At the MACE-MPA-0 (machine-learned potential) level, Sn$_3$Si$_2$GeO$_{12}$ (P2, #3) (remark: doubtful: the cell and its end members may not have kept one structure) shows a ΔH$_{mix}$ relative to SnSiO$_4$ (P2) and SnGeO$_4$ (P2) of -3.708 meV per atom. Measurements on Sr2VO4 (I4/mmm) find a = 3.837, c = 12.576 Å (K2NiF4 type, powder, X-ray and neutron diffraction). At the PBE level, layered perovskite Sr$_2$VO$_4$ shows a lattice parameter a of 3.827 angstrom, a c-axis length of 12.75 angstrom, a crystal density of 5.161 g/cm³, an average nearest-neighbor distance ⟨d$_{NN}$⟩ of 2.110 angstrom and a minimum atomic pair distance r$_{min}$ of 1.913 angstrom. According to TPSS, Ge substituting for Al (next to 2 Ir and 6 Rh) in IrRh2Al3 (C2/m) (1 in 12) has a density of states N(E) averaged over approximately E$_F$ ± 0.4 eV of 0.351 states/eV per atom. According to PBEsol, a (11$\bar{2}$0) slab of ordered In$_{0.5}$Ga$_{0.5}$Sb (P3m1, #156) (t$_{film}$ = 4.4 Å) has an electron affinity χ of 3.82 eV.